First-principles data

We ran GGA-PBEsol on α-cristobalite germanium oxide (-2.4% axial strain along [110] at fixed cross-section) and found that its mean distance to the nearest neighbour is 1.755 Å, its shortest distance from O to its first shell of neighbours is 1.754 Å and its longest distance from O to its first shell of neighbours is 1.758 Å.
We ran r²SCAN on Mg2RuCu (P4/mmm) ((110) in-plane biaxial strain of +2%) and found that its volume is 15.2 Å³/atom.